Si6CSn4Ge (space group #1), Sn-site As (As_Sn) (site 2 of 4), 1 of 12 replaced by HSE06 (remark: doubtful: it includes the strain energy of another functional's geometry) -> substitution energy 0.45 eV
ZrNb2N3 (zirconium niobium nitride) (space group #155), neutral C interstitial defect (C_i), 48 atoms/cell by HSE06 -> density of states within about 0.4 eV of the Fermi level 0.257 states/eV per atom
ruthenium(III) iodide, Ru-site Pt (Pt_Ru) in a sheet, 1 of 8 replaced by mBEEF -> work function 5.65 eV
intermetallic Ru2Al3 (space group #139) by OFR2 -> density of states within about 0.2 eV of the Fermi level 0.265 states/eV per atom
La2PtPd5 (space group Pbam), neutral La-on-Pd antisite (site 3 of 3), 32-atom cell, from the pure elements by rev-vdW-DF2 (remark: doubtful: it includes the strain energy of another functional's geometry) -> formation energy 1.16 eV
Y3C (yttrium carbide) (space group #166), (11-20) slab, 5.3 Å slab by r²SCAN -> density of states within about 0.2 eV of the Fermi level 1.242 states/eV per atom
Rb2CaSn2Se4 (rubidium calcium tin selenide) (space group #12), (010) slab, 8.3 Å slab by HSE06 -> ionization energy 4.51 eV
Fe2Ga2S5 (space group P63/mmc), sheet, 1 layer by r2SCAN+rVV10 (remark: not the ground state) -> cleavage energy 0.27 J/m2
intermetallic Nb2Pt9Au (space group #123), neutral Nb vacancy (V_Nb), pure-element reservoirs, 24-atom supercell by HSE06 (remark: doubtful: it includes the strain energy of another functional's geometry) -> formation energy 4.28 eV
MgLu2TiO6 (space group P21/c), (010) surface, 11.1 Å film by SOGGA (remark: doubtful: it includes the strain energy of another functional's geometry) -> surface energy 1.39 J/m2
InGa4As4Sb (space group Imm2), (100) surface, 8.3 Å film by HSE06 -> electron affinity 3.78 eV
CrB-type tungsten monoboride, B-site Ga (Ga_B), 1 of 14 replaced by r2SCAN+SOC (remark: doubtful: it includes the strain energy of another functional's geometry) -> substitution energy 3.24 eV